Pd2AgZn [P4/mmm] was studied in GGA-PBEsol, where its lowest zone-center optical phonon frequency (negative if imaginary) equals 114.8 cm-1. InGa3Al2P6 [P3m1] was studied in GGA-PBEsol, where its lowest zone-center optical phonon frequency (negative if imaginary) equals 42.97 cm-1. Mg3Ca [Pm-3m] was studied in HSE06 hybrid DFT, where its lowest zone-center optical phonon frequency (negative if imaginary) equals 136.0 cm-1. Within HSE06+D3(BJ), V2CSe2 [R-3m] is found to have a lowest zone-center optical phonon frequency (negative if imaginary) of 119.6 cm-1. Within HSE06 hybrid DFT, Pd2Ga3 [P-3m1] is found to have a lowest zone-center optical phonon frequency (negative if imaginary) of 96.82 cm-1. TlInMo2O8 [P-3m1] was studied in SevenNet-0 (machine-learned potential), where its lowest zone-center optical phonon frequency (negative if imaginary) equals -43.33 cm-1. Within MACE-MPA-0 (machine-learned potential), Y3AlO [Pm-3m] is found to have a lowest zone-center optical phonon frequency (negative if imaginary) of 108.7 cm-1. Within r2SCAN meta-GGA, Ga3AlP2Sb2 [P3m1] (-1% strain applied along the [11-20] axis) is found to have a lowest zone-center optical phonon frequency (negative if imaginary) of 43.11 cm-1. Within HISS, YAlO2S [P4mm] is found to have a lowest zone-center optical phonon frequency (negative if imaginary) of 212.9 cm-1. Within MACE-MPA-0 (machine-learned potential), TiRuWN3 [P-6] is found to have a lowest zone-center optical phonon frequency (negative if imaginary) of 80.98 cm-1. Within GGA-PBEsol, MgCu2SiSe4 [Pmn2_1] (+1.2% strain applied along the [010] axis) is found to have a lowest zone-center optical phonon frequency (negative if imaginary) of 40.91 cm-1. Sc2SbSe [R3m] was studied in GGA-PBEsol, where its lowest zone-center optical phonon frequency (negative if imaginary) equals 122.4 cm-1, its e-ph resistivity at room temperature (I ∥ ab) equals 52.26 μΩ cm, its phonon-induced electrical resistivity in the c direction at room temperature equals 142.9 μΩ cm, its electron-phonon interaction constant lambda equals 0.498 and its electron mean free path λ (300 K) equals 3.280 nm. 1T-NiTe2 was studied in r2SCAN+rVV10, where its lowest zone-center optical phonon frequency (negative if imaginary) equals 85.09 cm-1. Ag2HgSiSe3Te [Cm] (+1.5% biaxial strain in the (001) plane, other dimensions held) was studied in PET-OMat-S (machine-learned potential), where its lowest zone-center optical phonon frequency (negative if imaginary) equals 22.41 cm-1. half-Heusler MgPtSb [F-43m] (under biaxial strain of +1% in the (110) plane) was studied in HSE12s, where its lowest zone-center optical phonon frequency (negative if imaginary) equals 132.0 cm-1. Within r2SCAN meta-GGA, ZnB2O4 [C2/c] is found to have a lowest zone-center optical phonon frequency (negative if imaginary) of 131.4 cm-1.